Calculated properties

[r²SCAN] Ba2ScSbO6 (space group Fm-3m), +2.25% biaxial strain in the (001) plane, other dimensions held: total (electronic + ionic) dielectric constant = 25.8 [expt.: unstrained Ba2ScSbO6 (tetragonal): static permittivity 24.3 (at 1 MHz)]
[r²SCAN+D4] rhombohedral LiCa₂AgF₆ (space group R3): total (electronic + ionic) dielectric constant = 9.3
[GGA-PBEsol] tetragonal ordered Mg₀.₄Cd₀.₆Te (space group I-4m2), +1.6% uniaxial strain along [100] (remark: doubtful): total (electronic + ionic) dielectric constant = 10.0
[GGA-PBEsol] monoclinic calcium pyroniobate (Ca₂Nb₂O₇) (space group C2/m): total (electronic + ionic) dielectric constant = 11.4 [expt.: Ca2Nb2O7 (monoclinic, P21): static permittivity 45 (constant strain, 33 component)]
[r²SCAN] trigonal GaAl₅PAs₅ (space group P3m1), -1.2% biaxial strain in the (0001) plane: total (electronic + ionic) dielectric constant = 10.4
[GGA-PBEsol] monoclinic YScO₄ (space group Cm): total (electronic + ionic) dielectric constant = 13.3
[r²SCAN+D3(BJ)] rhombohedral ordered Ba₀.₅Sr₀.₅SO₄ (space group R-3), on the lattice of BaSrSe2O8: total (electronic + ionic) dielectric constant = 9.8
[GGA-PBEsol] tetragonal RbCaSb (space group P4/nmm): total (electronic + ionic) dielectric constant = 11.9
[GGA-PBEsol] tetragonal silicon(IV) sulfide (space group I-42d), +1.12% shear strain between [110] and [001]: total (electronic + ionic) dielectric constant = 7.9
[GGA-PBEsol] monoclinic RbC₂O₂ (space group C2/m): total (electronic + ionic) dielectric constant = 6.0
[r²SCAN] monoclinic ordered In₀.₅Ga₀.₂₅Al₀.₂₅P (space group Cm), -1.2% biaxial strain in the (100) plane: total (electronic + ionic) dielectric constant = 11.4
[r²SCAN] BaSrTe2 (space group R-3m), +3% uniaxial strain along [11-20]: total (electronic + ionic) dielectric constant = 11.3
[GGA-PBEsol] CaCdAl8O14 (space group C2), -0.75% uniaxial strain along [010]: total (electronic + ionic) dielectric constant = 15.9
[r²SCAN] orthorhombic CdLuNO (space group Pmma), on the lattice of MgLuNO (remark: doubtful): total (electronic + ionic) dielectric constant = 12.4
[r²SCAN+D3(BJ)] trigonal CsTiO₆Br (space group P312), on the lattice of CsTiO6I: total (electronic + ionic) dielectric constant = 12.1
[r²SCAN] monoclinic YInSc₂Al₂N₆ (space group Cm), +4.5% shear strain between [001] and [010]: total (electronic + ionic) dielectric constant = 43.9